rhombohedral GdCsS₂ (R-3m, no. 166) was studied in HISS, where its calculated largest spacing between adjacent energy levels near the Fermi level equals 3.143 eV, its calculated highest occupied to lowest unoccupied eigenvalue gap equals 3.143 eV and its maximum local spin moment equals 7.014 μB. Within DFT (LDA), the (100) tetragonal InRh₂Np₂ surface (P4/mbm, no. 127) (3.7 Å thin film) is found to have a calculated electronic band gap of 0.00 eV.